Computed values

LAK on r²SCAN geometries predicts that an O atom (neighbours Ga at 1.83 Å (which has 4 O), Ga at 1.98 Å (4 O), In at 2.08 Å (6 O); 3.77 Å from the defect) at interstitial H (charge -1; as H on metal; nearest metals Ga at 1.8 Å, In at 1.9 Å, In at 2.7 Å, Ga at 2.9 Å and Ga at 3.4 Å) in amorphous oxide of In and Ga in the atomic ratio 1:2 (remark: such values missed their lab check; a learned potential made the glass; usually not the lowest form at this charge) has a C_Q (e²qQ/h) of ¹⁷O of 5.10 MHz and a quadrupolar asymmetry parameter ηQ of 0.73. r²SCAN+rVV10//rev-vdW-DF2 predicts that the dissociation of adsorbed HCl into adsorbed Cl and H on Co/Si-terminated CoSi2(110) (remark: not checked against measurements) has a reaction energy with each species adsorbed separately of -1.31 eV. optB86b-vdW predicts that a single SnSe2 sheet placed on a single polar sheet of CuInP2Se6 (√3×√3 overlayer rotated by 30° on a 1×1 polar layer strained to match it, the polar layer's out-of-plane polarization pointing away from SnSe2, which sits on the face lacking Cu) (remark: not checked against measurements) has an Ev vs. top-surface vacuum level of -6.114 eV and a CB edge position vs. top vacuum level of -5.464 eV. CCSD(T)//PBE0-D3(BJ) predicts that the gas-phase reaction Zn(SiMe3)2 → Zn(SiMe3) + SiMe3 has a DH_298 (bond dissociation enthalpy) of 272.7 kJ/mol. r²SCAN+rVV10 gives a gain peak (mostly the antisymmetric stretch of H bonded to B and Si) in the infrared difference spectrum (after less before, reacting groups only, field normal to the surface, 20 cm-1 line width) of the step B2H6(g) → BH3* + BH3(g) (at the two atoms of one dimer (bare Si and bare Ge)) on otherwise H-covered Si(001)-2×1 (2.4 nm² cell) (remark: not checked against measurements; this method's intensities are noisy on Si and Ge, and weak ones by twofold or more; the product may have lower forms) an IR intensity gain per cell, expressed as a single line of equal peak height of 4.2 km/mol. DLPNO-CCSD(T)/CBS//B3LYP-D4 plus ωB97M-V/SMD solvation predicts that the hydrolysis of the Ge-H bond of Ge(SiH3)3-H (SiGe cluster model) in water (in neat water with 3 additional explicit waters, direct route without adduct formation) (remark: this method missed its lab check; the change with temperature is unreliable; ωB97M-V's barriers for Ge and SiGe are far above those from measured etch rates) has a base-10 logarithm of the per-bond Eyring rate (s⁻¹) in neat water at 80 °C of -20.3 and a base-10 logarithm of the per-bond Eyring rate (s⁻¹) in neat water at 160 °C of -15.5. DFT (PBEsol) predicts that PbPt (space group #194) (crystal structure from r2SCAN) has a product of bulk resistivity and electron mean free path for current along a, with constant mean free path of 8.74 ×10⁻¹⁶ Ω m², a ρ₀λ product along c (constant mean free path approximation) of 14.5 ×10⁻¹⁶ Ω m² and a product of bulk resistivity and electron mean free path ρ0λ (constant λ, conductivity averaged over directions) of 10.1 ×10⁻¹⁶ Ω m². LAK on r²SCAN geometries predicts that an In atom (bonded to 6 O; 3.09 Å from the defect) at interstitial H (charge +1; as a hydroxyl; nearest metals In at 2.5 Å, In at 2.7 Å, In at 2.8 Å, In at 2.8 Å and In at 2.9 Å) in amorphous oxide of In and Zn in the atomic ratio 5:1 (remark: such values missed their lab check, which had only other elements; a learned potential made the glass) has a nuclear quadrupole interaction constant C_Q(¹¹⁵In) of -176 MHz. rev-vdW-DF2//r²SCAN+rVV10 predicts that HCl on Ge(100)-(2×1) where every dimer carries one OH on one atom and one H on the other, the OH always on the same side of the row (molecularly adsorbed at 0.78 per nm²) (remark: not checked against measurements; at best metastable, as a reacted form is lower in r2SCAN+rVV10) has an adsorption energy (negative if bound) of -0.39 eV. PBEsol ΔSCF on r²SCAN+rVV10 geometries gives a surface Hf atom (bonded to 6 O, and to Cl of the adsorbate; 1.9 Å below the adsorbate-free surface's top heavy atom; one of 2 alike) beside intact adsorbed TiCl4 on hydroxylated monoclinic HfO2(-111), with 2.3 terminal OH and 2.3 bridging OH per nm² (coverage 0.76 per nm²) (remark: its lab check passed, but had no case like this; a bond of the surface opens; less sure for a transition metal in a compound) a Hf 4f7/2 relative binding energy (substrate line set to zero) of 0.00 eV. DD-r²SCAN gives interstitial Mo in 4H-SiC (space group P63mc) (net spin 3 μB at charge +3 and 2 μB at charge +2) (remark: the spin is unsure; such barriers missed their lab check, and real ones can be far lower) a classical barrier to hole trapping by the defect in charge state +2, from configuration-coordinate curves of 0.03 eV and a non-radiative hole-capture barrier by Marcus theory, starting from charge state +2 of 0.02 eV. PBEsol on r²SCAN+rVV10 geometries predicts that 180° domain wall on (010) in ferroelectric orthorhombic Pca2_1 HfO2 with Zr substituted for Hf at the wall (tetragonal mode preserved across the wall, polar layers in registry, charge state 0, defect at (0, 0, 0) in the nonpolar parent cell, one defect per 53 Å² of wall) (remark: not checked against measurements) has a defect–domain-wall binding energy (positive = attractive) of 0.024 eV and an abs(ΔE) between the two domains of 0.001 eV.